Simulation summary

gas-phase ion-pair formation e⁻ + Ga(SMe)3 → Ga(SMe)2⁺ + SMe⁻ + e⁻
functional: B2GP-PLYP-D3(BJ)//ωB97X-D3(BJ)
remark: not checked against measurements
minimum energy thermochemically required for the reaction at 0 K: 8.30 eV

the gas-phase dissociative electron attachment e⁻ + Zn(GeH3)Cl → Zn(GeH3) + Cl⁻
functional: r2SCAN-D4//ωB97X-D3(BJ)
remark: not checked against measurements
minimum energy thermochemically required for the reaction at 0 K: 0.96 eV

gas-phase EI fragmentation pathway CuFCl + e⁻ → CuF + Cl⁺ + 2e⁻
functional: r2SCAN-D4//ωB97X-D3(BJ)
remark: not checked against measurements; the double hybrid and the other functionals disagree; an electronic state is unsure
minimum energy thermochemically required for the reaction at 0 K: 16.41 eV

gas-phase dissociative electron attachment e⁻ + ZnH(SiMe3) → ZnH + SiMe3⁻
functional: B2GP-PLYP-D3(BJ)//ωB97X-D3(BJ)
remark: not checked against measurements
minimum energy thermochemically required for the reaction at 0 K: 2.08 eV

gas-phase dissociative ionization e⁻ + BMe(OtBu) → BMe⁺ + OtBu + 2 e⁻
functional: CCSD(T)//ωB97X-D3(BJ)
remark: not checked against measurements
minimum energy thermochemically required for the reaction at 0 K: 13.54 eV

gas-phase dissociative electron attachment e⁻ + Se(SiMe3)Cl → SeCl + SiMe3⁻
functional: CCSD(T)//ωB97X-D3(BJ)
remark: not checked against measurements
minimum energy thermochemically required for the reaction at 0 K: 2.47 eV

gas-phase dissociative electron attachment e⁻ + AlMe2(CH2SiMe3) → AlMe2 + CH2SiMe3⁻
functional: r2SCAN-D4//ωB97X-D3(BJ)
remark: not checked against measurements
minimum energy thermochemically required for the reaction at 0 K: 2.65 eV

the gas-phase dissociative ionization e⁻ + n-C3F7I → CF2ICF2 + CF3⁺ + 2 e⁻, parent molecule: heptafluoro-1-iodopropane
functional: r2SCAN-D4//ωB97X-D3(BJ)
minimum energy thermochemically required for the reaction at 0 K: 12.58 eV

gas-phase ion-pair formation e⁻ + P(vinyl)3 → P(vinyl)2⁺ + C2H3⁻ + e⁻
functional: B2GP-PLYP-D3(BJ)//ωB97X-D3(BJ)
remark: not checked against measurements
minimum energy thermochemically required for the reaction at 0 K: 9.86 eV

the gas-phase ion-pair formation e⁻ + NClBr2 → NBr2⁺ + Cl⁻ + e⁻
functional: ωB97M-V//ωB97X-D3(BJ)
remark: not checked against measurements
minimum energy thermochemically required for the reaction at 0 K: 7.64 eV

EI fragmentation Se(SiH$_{3}$)$_{2}$ + e⁻ → [SiH$_{3}$]⁺ + Se(SiH$_{3}$) + 2e⁻ (gas phase)
functional: PBE0-D3(BJ)//ωB97X-D3(BJ)
remark: not checked against measurements
minimum energy thermochemically required for the reaction at 0 K: 11.44 eV

gas-phase dissociative ionization e⁻ + MoCpH(CO) → MoCpH + CO⁺ + 2 e⁻
functional: ωB97M-V//ωB97X-D3(BJ)
remark: not checked against measurements; a ground state's spin is unsure
minimum energy thermochemically required for the reaction at 0 K: 15.89 eV

the gas-phase dissociative electron attachment e⁻ + AlH(SH) → Al(SH) + H⁻
functional: B2GP-PLYP-D3(BJ)//ωB97X-D3(BJ)
remark: not checked against measurements
minimum energy thermochemically required for the reaction at 0 K: 1.24 eV

gas-phase dissociative electron attachment e⁻ + PH2(OtBu) → PH(OtBu)⁻ + H
functional: ωB97M-V//ωB97X-D3(BJ)
remark: not checked against measurements
minimum energy thermochemically required for the reaction at 0 K: 2.43 eV

the gas-phase dissociative ionization e⁻ + Mo(O)Me → MoMe + O⁺ + 2 e⁻
functional: PBE0-D3(BJ)//ωB97X-D3(BJ)
remark: not checked against measurements
minimum energy thermochemically required for the reaction at 0 K: 19.63 eV

gas-phase dissociative ionization e⁻ + NHEt → MeCH=NH + H⁺ + 2 e⁻, parent molecule: ethylaminyl radical
functional: CCSD(T)//ωB97X-D3(BJ)
remark: not checked against measurements
minimum energy thermochemically required for the reaction at 0 K: 14.69 eV

gas-phase DEA reaction e⁻ + SbF → Sb + F⁻
functional: PBE0-D3(BJ)//ωB97X-D3(BJ)
remark: not checked against measurements
minimum energy thermochemically required for the reaction at 0 K: 0.85 eV

the gas-phase dissociative electron attachment e⁻ + NiF → Ni + F⁻
functional: CCSD(T)//ωB97X-D3(BJ)
remark: not checked against measurements
minimum energy thermochemically required for the reaction at 0 K: 1.13 eV

gas-phase dissociative electron attachment e⁻ + Zr(CH2Ph)Cl3 → ZrCl3⁻ + CH2Ph
functional: r2SCAN-D4//ωB97X-D3(BJ)
remark: not checked against measurements; a ground state's spin is unsure
minimum energy thermochemically required for the reaction at 0 K: 1.25 eV

reaction Si(NCO)$_{3}$(g) + e⁻ → Si(NCO)$_{2}$⁺(g) + NCO(g) + 2e⁻
functional: ωB97M-V//ωB97X-D3(BJ)
remark: not checked against measurements
minimum energy thermochemically required for the reaction at 0 K: 12.23 eV

gas-phase dissociative electron attachment e⁻ + ZrMeCl → ZrCl⁻ + CH3
functional: PBE0-D3(BJ)//ωB97X-D3(BJ)
remark: not checked against measurements; a ground state's spin is unsure
minimum energy thermochemically required for the reaction at 0 K: 2.09 eV

gas-phase dissociative ionization e⁻ + MoCp(allyl)(CO)2 → Mo(allyl)(CO)2⁺ + Cp + 2 e⁻
functional: PBE0-D3(BJ)//ωB97X-D3(BJ)
remark: not checked against measurements
minimum energy thermochemically required for the reaction at 0 K: 11.46 eV

gas-phase dissociative ionization e⁻ + ZnCl(OiPr) → ZnCl + OiPr⁺ (rearranged) + 2 e⁻
functional: CCSD(T)//ωB97X-D3(BJ)
remark: not checked against measurements
minimum energy thermochemically required for the reaction at 0 K: 9.54 eV

gas-phase ion-pair formation e⁻ + GaMe(SMe) → Ga(SMe)⁺ + CH3⁻ + e⁻
functional: CCSD(T)//ωB97X-D3(BJ)
remark: not checked against measurements
minimum energy thermochemically required for the reaction at 0 K: 9.44 eV